First-principles data

r2SCAN predicts that trigonal Pt2 Sr1 Zn2 Zr1 (P-3m1, #164) has a cell volume per atom of 21 Å³ per atom.

r2SCAN predicts that Sc4AgAu2Zn (R-3m) has a cell volume per atom of 19 Å³ per atom.

r2SCAN gives tetragonal In1 Zr1 (P4/mmm, #123) a cell volume per atom of 22 Å³ per atom.

r2SCAN predicts that tetragonal Al12 Sr1 (I4/mmm, #139) has a cell volume per atom of 18 Å³ per atom.

r2SCAN+rVV10 gives Sn3SeS2 (P-3m1) a cell volume per atom of 25 Å³ per atom.

r2SCAN predicts that rhombohedral Cu1 La1 Pd1 Zn1 (R3m, #160) has a cell volume per atom of 20 Å³ per atom.

r2SCAN gives ZrSb (Cmcm) a cell volume per atom of 24 Å³ per atom.

r2SCAN gives Nb3Cr (R-3m) a cell volume per atom of 17 Å³ per atom.

r2SCAN predicts that tetragonal B2 Co2 La1 N1 (I4/mmm, #139) has a cell volume per atom of 11 Å³ per atom.

r2SCAN+U predicts that monoclinic Ba3 O9 V2 Zr1 (C2, #5) has a cell volume per atom of 13 Å³ per atom.

r2SCAN+U+rVV10 predicts that C14H18Co2N2O14 (P-1) has a cell volume per atom of 9 Å³ per atom.

r2SCAN predicts that hexagonal Co1 Ga2 Ti6 (P-62m, #189) has a cell volume per atom of 16 Å³ per atom.